{"formula": "Al2 Mn2 V3", "sg": "R-3m, no. 166", "xc": "r²SCAN", "remark": "doubtful", "density of states within about 0.2 eV of the Fermi level [states/eV per atom]": 0.607, "spin polarisation near the Fermi level [%]": 21.71, "largest spin moment on one atom [μB]": 2.883}
{"formula": "Fr1 O4 Rb1 (0 1 0)", "sg": "C2/m, no. 12", "case": "thickness t = 8.5 Å", "xc": "MS0", "density of states within about 0.2 eV of the Fermi level [states/eV per atom]": 1.961}